DFT results

Compound, Symmetry, System, Theory, EA [eV]
Sc4S5Se, C2/m, "(010) surface, 3.7 Å film", PBEsol, 4.5